Computed values

[r2SCAN-D4/SMD//B3LYP-D4] Si(OH)3-OH(aq) hydrolysis via Si–O scission, extra explicit H2O: 2, medium: pure water, mechanism: associative (remark: this method missed its lab check; the change with temperature is unreliable): per-bond log10 TST rate (rate in s⁻¹) in water alone at T = 80 °C = -0.9, per-bond log10 TST rate (rate in s⁻¹) in water alone at T = 160 °C = -0.2
[RPBE on rescaled r2SCAN geometries] nickel monosilicide (NiSi) (space group Pnma, No. 62), freestanding 1.28 nm thick membrane with (100) surface orientation, made, 20 atomic planes, both sides ending in Si 0.87 Å above the adjacent Ni plane as cut, ordered H overlayer adsorbed on the upper side at 5.4 atoms nm⁻², current in the [001] direction at 300 K (remark: not checked against measurements): ballistic Landauer conductance per width = 4.23 G₀/nm, ballistic conductance per unit cross-sectional area = 0.252 ×10¹⁵ S/m², ratio of ballistic conductance per cross-sectional area to that of the bulk = 0.515, (σ/τ)/(σ/τ)_bulk at equal constant τ = 0.312, ballistic conductance relative to the clean film along the same crystal direction = 0.690
[optB88-vdW//rev-vdW-DF2] C2H2* → 2 CH* on Si-terminated Mo3Si(110) with 11.8 nm⁻² of preadsorbed N, slab area 1.35 × 10⁻¹⁴ cm² per cell (remark: not checked against measurements; the surface itself rearranges; the layer rearranges into a higher form than its reference, and a lower one may exist; the layer has a lower arrangement that the search missed; may include a further rebuilding of the surface): reaction energy at infinite separation of the adsorbed species = -0.46 eV
[r²SCAN] zirconium (Zr) (space group P63/mmc, No. 194), cleavage along the (0001) plane, bulk interplanar distance at the cut d = 2.58 Å (remark: r2SCAN probably overstates the clean faces' magnetism): normal traction Tn at rigid opening δ = 1.05 Å = 18.3 GPa, normal traction Tn at rigid opening δ = 1.4 Å = 15.6 GPa, normal traction Tn at rigid opening δ = 1.9 Å = 10.4 GPa, normal traction Tn at rigid opening δ = 2.6 Å = 5.02 GPa, normal traction Tn at rigid opening δ = 3.6 Å = 1.17 GPa
[r2SCAN molecular dynamics] bare TiN(100), one impact of a neutral 25 eV H atom, incident along the normal, on a line that passes 1.08 Å from N at the top and 1.12 Å from Ti 0.2 Å below the top, slab at 0 K, depths below the host's highest atom, negative above it (remark: the slab is thin for this impact; one trajectory, not a mean; leaves out the loss to the electrons, which may be larger): projectile depth d(t = 0.1 fs) = -2.61 Å, projectile depth d(t = 1 fs) = -1.98 Å, projectile depth d(t = 1.9 fs) = -1.35 Å, projectile depth d(t = 2.8 fs) = -0.72 Å, projectile depth d(t = 3.8 fs) = -0.10 Å, projectile depth d(t = 4.8 fs) = 0.52 Å
[r²SCAN] NbB2 (space group P6/mmm), V migration by the vacancy mechanism, on Nb's site, paired with a vacancy of Nb: Bader charge of V in the lowest-energy configuration = 1.28 e, magnetic moment of V in the lowest-energy state = 1.18 Bohr magnetons, relaxation volume in the lowest-energy state = -7.5 Å^3, shortest V–B interatomic distance in the most stable configuration = 2.41 Å, shortest V–Nb interatomic distance in the most stable configuration = 3.10 Å
[binary-encounter-Bethe (BEB) theory on G0W0 levels//ωB97X-D3(BJ)] gaseous Rh(thd), name: (2,2,6,6-tetramethyl-3,5-heptanedionato)rhodium (remark: not checked against measurements; a ground state's spin is unsure; spin-contaminated): electron-impact ionisation rate coefficient for Maxwellian electrons at kT = 2 eV = 2.1e-15 m³/s, electron-impact ionisation rate coefficient for Maxwellian electrons at kT = 3 eV = 1.2e-14 m³/s, electron-impact ionisation rate coefficient for Maxwellian electrons at kT = 5 eV = 6.6e-14 m³/s, electron-impact ionisation rate coefficient for Maxwellian electrons at kT = 10 eV = 3.1e-13 m³/s
[r²SCAN] hexagonal lanthanum oxide, Zr–O defect pair (Zr(La)–O(i)), global-minimum configuration found for each charge state (remark: not checked against measurements): lowest eigenvalue of the elastic dipole tensor in charge state +1, with the Fermi level at the VBM (positive for lattice expansion) = -4.1 eV, second-largest principal value of the elastic dipole tensor Pij at q = +1 with the Fermi level at the valence band edge (positive sign for expansion) = -1.1 eV, elastic dipole tensor, max. principal value (q = +1, EF at VBM, > 0 for expansion) = 8.4 eV
[rev-vdW-DF2] reaction Al(Me-amd)I* → AlI* + Me-amd* on Al-terminated NiAl(100), Me-amd: N,N'-dimethylacetamidinate: Al–N distance in the transition state, breaking bond = 2.52 Å, rigid-slab imaginary frequency at the first-order saddle point, given as a positive number = 100 cm-1, net Bader charge on the adsorbate in the activated complex = -1.33 e, E_ZPE(TS) − E_ZPE(IS) = 0.01 eV
[r2SCAN on HSE06 geometries] diamond (carbon), substitutional Zn atom (Zn(C)), charge +1, spin 3/2, about Td symmetry, nucleus: C with 4 C at 1.54 to 1.55 Å, 2.54 Å from the atom with the most spin, mean of 12 alike (remark: in a test radical the isotropic part was over 25% off the all-electron value): isotropic HFCC for ¹³C = 2.09 MHz, axial component b of the carbon-13 hyperfine tensor (A∥ = a + 2b) = -0.34 MHz
[r2SCAN+rVV10] clean monoclinic HfO2(-111) surface, band of the antisymmetric C-H stretch of CH3 bonded to Si (5 modes per cell) at the reacting site after the step SiMe3Cl → SiMe3* + Cl*, computational cell 1.3 nm² in area (remark: not checked against measurements; the product may have lower forms): absolute IR intensity A per cell (E-field perpendicular to the surface) = 9.4 km/mol
[r²SCAN] zinc-blende ZnS (space group F-43m), vacancy of S next to interstitial H, charge +1, C2v symmetry, local vibrational mode: the 3rd highest of 3, a bend or wag of H across its bonds to Zn and Zn: ω_harm = 626 cm-1, harmonic vibrational frequency (64-site supercell, single k-point) = 631 cm-1, harmonic vibrational frequency of the deuterated defect (H → D) = 449 cm-1
[rev-vdW-DF2] dimerized Si(100) slab (2×1 reconstruction, one terminal H per dimer atom), band of the bend of CH bonded to two C and Si (mixed with the bend of CH bonded to two C; C-C stretch of CH bonded to two C; the 3rd highest in wavenumber of 3 such; one mode per cell) at the reacting site after the step Si-H* + CoCp2 → Si-C5H5* + CoH(C5H5), computational cell 1.2 nm² in area (remark: not checked against measurements; the product may have lower forms): absolute IR intensity A per cell (E-field perpendicular to the surface) = 8.5 km/mol
[HSE06+rVV10 on r2SCAN+rVV10 geometries] Re adatom on a free-standing GaS monolayer containing a single top-layer S vacancy, adsorbed from above, 63-atom sheet supercell: E_HOMO − E_vac (atom side) = -6.49 eV, absolute LUMO level on the vacuum scale, atom side = -3.91 eV
[r²SCAN] ceria (CeO2) (space group Fm-3m, No. 225), fluorite, sheared on the (001) plane in the [100] direction, all other stresses relaxed to zero: small-strain shear modulus = 55 GPa
[r2SCAN+rVV10] NaTaO3 crystallized in a perovskite lattice, film orientation: (001), biaxial strain: +2%, SG: P1, axes: pseudocubic, a ≤ b (remark: not checked against measurements; the cell is polar, so this may be a frozen ferroelectric's response; the soft mode is very sensitive to the pseudopotentials): ionic dipole moment per unit volume from formal charges = 11.3 μC/cm²